First-principles data

r²SCAN+rVV10 run on Ge(111), with one H on each top Ge atom, etch step (*Ge)GeHF2 + HF(g) + H2O(g) → *GeH + GeHF3(g) + H2O(g) (HF breaking the last Ge-Ge back bond, with H2O as the proton's relay), 1.25 nm² cell (remark: its k-points omit Γ, so the gap may be too wide) finished: E_LUMO of the reacted slab (E_vac = 0, any gas product removed) = -3.20 eV
HSE06-D3(BJ)//r²SCAN+rVV10 run on (101) face of α-cristobalite (SiO₂) bearing 4.9 single silanols (≡Si–OH) per square nanometre, reaction OH* + NH3 → NH2* + H2O (surface group's replacement), 1.63 nm² surface cell finished: post-reaction slab LUMO (vs. vacuum, any volatile product removed) = -1.30 eV